Simulation summary

According to r²SCAN, a neutral H interstitial in Sr2RuRhO6 (R-3) (30-atom cell) has a net spin moment of the cell of 8 μB and a largest spin moment on one atom of 1.564 μB.
According to r²SCAN+rVV10, W_Mg (site 1 of 2) in Mg3O8V2 (Cmce, #64) (1/6 substitution) has a net spin moment of the cell of 4 μB.
At the r²SCAN+rVV10 level, P substituting for O (site 3 of 4) in La3AlO6 (Cmc21) (1 in 24) shows a net spin moment of the cell of 1 μB and a largest spin moment on one atom of 0.406 μB.
At the PBE0 level, C substituting for P in Cs2PtP2 (C2/c) (1 in 12) shows a net spin moment of the cell of 1 μB and a largest spin moment on one atom of 0.189 μB.
According to r²SCAN, Ba_Cs in Br6Cs2FeNa (I4/mmm, #139) (1/6 substitution) (remark: not the ground state) has a net spin moment of the cell of 14 μB and a largest spin moment on one atom of 3.978 μB.
According to PBEsol, Nb_Sn (site 2 of 2) in Ge2SiSn (Pmc21, #26) (1/8 substitution) (remark: doubtful) has a net spin moment of the cell of 0.333 μB and a largest spin moment on one atom of 0.222 μB.
According to optB88-vdW, Sb_Te (site 4 of 6) in Cd5HgMg2Te8 (Cm, #8) (6.25% Sb-doped) (remark: doubtful: the moment doesn't fit the electron count, so bands are partly filled on this k-mesh) has a net spin moment of the cell of 0.553 μB and a largest spin moment on one atom of 0.207 μB.
At the r²SCAN level, Zn_Co in Co4CuNb (F-43m, #216) (1/16 substitution) (remark: doubtful) shows a net spin moment of the cell of 20.38 μB.
At the r²SCAN+D3(BJ) level, Ir_Ti in S3Ti (P21/m, #11) (1/8 substitution) shows a net spin moment of the cell of 1 μB and a largest spin moment on one atom of 0.271 μB.
At the DD-RSH-CAM level, P_S in Mg5SSe4 (Immm, #71) (1/7 substitution) shows a net spin moment of the cell of 1 μB and a largest spin moment on one atom of 0.468 μB.
At the PBEsol level, Zn_Cu in Ag3CuF8 (R-3m, #166) (1/4 substitution) (remark: doubtful) shows a net spin moment of the cell of 0.489 μB and a largest spin moment on one atom of 0.630 μB.
At the PBEsol level, Zn_Ag in AgC2N2H4S (P-1, #2) (1/6 substitution) shows a net spin moment of the cell of 1 μB and a largest spin moment on one atom of 0.079 μB.
According to BLYP, Ga_Zn (12-fold site) in C14 TiZn2 (1/24 substitution) (remark: doubtful) has a net spin moment of the cell of 12.76 μB.
At the r²SCAN level, Bi substituting for Se (site 7 of 7) in Mg3Zn4Se7 (R3m) (1 in 21) shows a net spin moment of the cell of 1 μB and a largest spin moment on one atom of 0.332 μB.
At the PBEsol level, neutral Vac_Ca (6-fold site) in AgCa2O8Rh3 (R3m, #160) (56-site supercell) (remark: doubtful: the moment doesn't fit the electron count, so bands are partly filled on this k-mesh) shows a net spin moment of the cell of 1.071 μB and a largest spin moment on one atom of 0.059 μB.
According to r²SCAN+rVV10, As_O (site 3 of 3) in ClO4PSn2 (Ama2, #40) (1/24 substitution) has a net spin moment of the cell of 1 μB and a largest spin moment on one atom of 0.307 μB.